Within r²SCAN, hexagonal SnAlZr4C2 in P-6m2 is found to have a Fermi-level density of states g(EF) in the presence of SOC of 0.31 per eV per atom.

tetragonal CsNaS2H2 in I4/m was studied in r²SCAN, where its Cs 5p orbital occupancy per atom equals 6.0, its occupied Cs 5p band center relative to the valence band maximum equals -7.32 eV, its H 1s orbital occupancy per atom equals 0.8, its occupied H 1s band center relative to the valence band maximum equals -6.82 eV, its S 3p orbital occupancy per atom equals 5.0 and its occupied S 3p band center relative to the valence band maximum equals -1.20 eV.